DFT results

At the PBEsol level, a neutral vacancy on the Mg sublattice (next to 2 Ga and 10 Mg) in hexagonal Mg14CrGa (space group P-6m2, No. 187) (32-atom simulation cell, with respect to the elemental phases) (remark: doubtful) shows a defect formation energy of 0.93 eV. At the r²SCAN+rVV10 level, Al substituting for Ge (site 1 of 5) in Ge7C (space group Pmm2) (1 in 56) shows a N(E) within ~0.4 eV of EF of 0.076 states/eV per atom. At the r²SCAN level, a Sc dopant on a Ca site in orthorhombic CaVO3 (space group Pnma, No. 62) (site fraction 1/8) shows a N(E) within ~0.4 eV of EF of 0.265 states/eV per atom, a DOS spin polarization near EF of 96.97 % and a highest spin moment of any atom of 1.043 μ_B. At the PBEsol level, the (100) surface of Ba2Fe2OSe2F2 (space group I4/mmm) (4.1 Å film) shows an IP of 4.23 eV. At the PBEsol level, trigonal Pb2CdSe3 (space group P-3m1, No. 164) shows a bulk modulus of 59 GPa. At the TM level, MoAl (space group Fd-3m) shows a N(E) within ~0.2 eV of EF of 0.268 states/eV per atom. At the PBEsol level, tetragonal Y2VAsO8 (space group I-4m2, No. 119) shows a static εr of 10.6. At the PBEsol level, Zr2MoGe2 (space group P4/mbm) shows a N(E) within ~0.4 eV of EF of 0.388 states/eV per atom. At the TASK level, the (0 1 0) facet of orthorhombic Sc2WBiO8 (space group Cmmm, No. 65) (t_film = 10.3 Å) shows a computed VBM–CBM gap of 0.00 eV. At the r²SCAN level, the (0001) surface of Pu2O3 (space group P-3m1) (11.7 Å film) (remark: doubtful) shows a workfunction of 3.00 eV. At the HSE06+D3(BJ) level, a nanosheet of monoclinic TiMoReS6 (space group Cm, No. 8) (thickness 1 layer) shows a computed VBM–CBM gap of 0.00 eV. At the r²SCAN level, a Ni dopant on an Al site in tetragonal AuAl (space group I4/mcm, No. 140) (site fraction 1/16) shows a substitutional energy of 1.40 eV.